First-principles data

[r²SCAN] orthorhombic calcium chloride (010) surface (Pnnm), film thickness 6.5 Å: ⟨d_NN⟩ = 2.671 Å, height difference between the highest and lowest nuclei in the film = 5.520 Å, minimum interatomic distance = 2.658 Å
[GGA-PBE] RuRhO4 (001) surface (P21/c), film thickness 5.1 Å: ⟨d_NN⟩ = 1.891 Å, height difference between the highest and lowest nuclei in the film = 4.042 Å, minimum interatomic distance = 1.830 Å
[GGA-PBE] TaVO5 (010) surface (P21/m), film thickness 9.4 Å: ⟨d_NN⟩ = 1.780 Å, height difference between the highest and lowest nuclei in the film = 8.544 Å, minimum interatomic distance = 1.591 Å
[GGA-PBEsol] Si3C, (11-20) film, about 8 Å thick, with Ge for the outermost Si: ⟨d_NN⟩ = 2.004 Å, vertical distance between the top and bottom atoms = 8.226 Å, substituent–host NN distance in the slab = 2.455 Å
[rev-vdW-DF2] ordered Sb2Se1.5Te1.5 (C2/m), two-dimensional (2D) nanosheet, 2L: ⟨d_NN⟩ = 2.909 Å, vertical distance between the top and bottom atoms = 17.20 Å, mean layer spacing = 9.899 Å
[GGA-PBEsol] thallium bismuth telluride (11-20) surface (R-3m), film thickness 4.5 Å: ⟨d_NN⟩ = 2.974 Å, height difference between the highest and lowest nuclei in the film = 2.288 Å, minimum interatomic distance = 2.877 Å
[GGA-PBEsol] C54 titanium digermanide (100) surface (Fddd), film thickness 6.2 Å: ⟨d_NN⟩ = 2.542 Å, height difference between the highest and lowest nuclei in the film = 5.046 Å, minimum interatomic distance = 2.506 Å
[PBE+D3(BJ)] HfSn3S4Se4 (Pm), sheet, 2 layers: ⟨d_NN⟩ = 2.617 Å, vertical distance between the top and bottom atoms = 9.246 Å, mean layer spacing = 5.978 Å
[GGA-PBEsol] dhcp silver (0001) surface, film thickness 11.7 Å: ⟨d_NN⟩ = 2.860 Å, height difference between the highest and lowest nuclei in the film = 9.327 Å, minimum interatomic distance = 2.859 Å
[r²SCAN] RuPt (P-6m2), (11-20) surface, 9.6 Å film: ⟨d_NN⟩ = 2.598 Å, height difference between the highest and lowest nuclei in the film = 8.140 Å, minimum interatomic distance = 2.485 Å
[GGA-PBE] In2AlAs3 (I-4m2), (100) surface, 4.3 Å film: ⟨d_NN⟩ = 2.534 Å, height difference between the highest and lowest nuclei in the film = 2.843 Å, minimum interatomic distance = 2.418 Å
[LDA] hcp iron (0001) surface, film thickness 9.5 Å (remark: doubtful): ⟨d_NN⟩ = 2.313 Å, height difference between the highest and lowest nuclei in the film = 7.504 Å, minimum interatomic distance = 2.299 Å